Computed values

We ran HSE06 on r2SCAN geometries on a Zn atom (bonded to 4 O; 3.94 Å from the defect) at an O vacancy holding one H (charge -1; as H on metal; the missing O was bonded to 2 In and 1 Ga; nearest metals Ga at 1.5 Å, In at 1.8 Å, In at 2.3 Å, Zn at 3.1 Å and Zn at 3.2 Å) in amorphous InGaZnO4 (cooled at 3 K/ps) (remark: such values missed their lab check; a learned potential made the glass; it may ionize in a larger cell; metals trap two of the electrons, and in HSE06 such forms are almost never as stable as charge +1) and found that its ⁶⁷Zn NQCC (C_Q) is 11.6 MHz.